crystal & symmetry & theory & result \\
\hline
K2SrUSe4 & P2/m & HSE06 & calculated band gap 2.30 eV \\
Mg₂₂SrZn₆ & Fm3̄m & r²SCAN & shortest Mg–Zn bond length 2.68 Å; smallest magnesium–magnesium separation d_min 2.93 Å; shortest Sr–Mg bond length 3.38 Å \\
CaSn₃ & P4mm & r²SCAN & mean Bader charge on calcium atoms 1.34 e; mean Bader charge on tin atoms -0.45 e \\
ClCsNO₄Tc & P2₁2₁2₁ & r2SCAN shifted to the HSE06 gap & direct absorption edge (α = 1 μm⁻¹) 4.17 eV; calculated E_onset − Eg 0.01 eV; direct absorption edge (α = 10 μm⁻¹) 4.23 eV; α at 589 nm (direct transitions only) 0.00 per μm; theoretical maximum power conversion efficiency of a 0.5 μm thick solar cell from direct absorption 0.0 % \\
Tm & R-3m & r²SCAN & mean atoms-in-molecules (AIM) basin volume for Tm 30.1 Å³ \\
PbRbSb & Pnma & r2SCAN+rVV10 & calculated minimum direct band gap 0.55 eV; calculated electronic band gap Eg with SOC included 0.19 eV \\
FrGdSe4 & P4/nbm & r2SCAN+rVV10 & main component Vzz of the EFG tensor at Se 54.7 ×10²¹ V/m²; asymmetry parameter of the electric field gradient at Se 0.09 \\
Mg2Co3Ga & P63/mmc & r²SCAN & Co 3d partial density of states at the Fermi level per eV per Co atom 0.40; Ga 4s partial density of states at the Fermi level per eV per Ga atom 0.012; Ga 4p partial density of states at the Fermi level per eV per Ga atom 0.29 \\